Simulation summary

According to r2SCAN, Cd on Ta's site in Ta4N5 [I4/m] has a Bader charge of Cd of 1.16 e, a magnetic moment of Cd of 0 μB, a relaxation volume of 6.6 Å³ and a shortest Cd-N distance of 2.22 Å. According to r2SCAN+rVV10, individual Cd atom on a free-standing 1H-WSe2 membrane with a hole of one W atom and the six Se atoms bonded to it (adsorbed state, relaxed) has a Bader charge of Cd of 0.09 e, a Hirshfeld moment of Cd of 0.04 μB, a net spin moment of 2 μB and a shortest Cd-W distance of 3.09 Å. According to r2SCAN, a Cd dopant on a Si site (Cd(Si)) in TiSi2 [Fddd] has a Bader charge of Cd of -0.23 e, a magnetic moment of Cd of 0 μB, a relaxation volume of 10.8 Å³, a shortest Cd-Si distance of 2.64 Å and a shortest Cd-Ti distance of 2.67 Å. According to r2SCAN, Cd migration by the vacancy mechanism in RhAl [Pm-3m] (on Al's site, paired with a vacancy of Al) has a Bader charge of Cd (at the transition state) of 0.46 e, a magnetic moment of Cd (at the transition state) of 0 μB, a relaxation volume (at the transition state) of 7.5 Å³ and a shortest Cd-Rh distance (at the transition state) of 2.44 Å.